Calculated properties

alpha-quartz SiO2 (P3221), Al on Si's site next to interstitial H, net spin 1 μB at charge +1 and 0 μB at charge 0 | HISS (remark: from an extrapolated curve; such values missed their lab check) | reorganisation energy λ for q = +1, starting at the q = 0 equilibrium geometry 1.30 eV | Huang–Rhys factor on the q = +1 potential energy surface, starting from the q = 0 structure 24
hydroxylated (-111) facet of m-HfO<sub>2</sub> bearing 2.3 terminal and 2.3 bridging OH groups plus 2.3 adsorbed H<sub>2</sub>O per nm², surface Hf atom (bonded to 6 O, and to N of the adsorbate; 1.9 Å below the adsorbate-free surface's top heavy atom) beside reacted Sn(NMe2)4 (turned into C8H25N4Sn (with H from the slab, on Hf and O)), coverage 0.76 per nm² | PBEsol ΔSCF on r²SCAN+rVV10 geometries (remark: its lab check passed, but had no case like this; other products may be lower; less sure for a transition metal in a compound) | ΔE<sub>B</sub>(Hf 4f7/2) relative to the substrate line 0.04 eV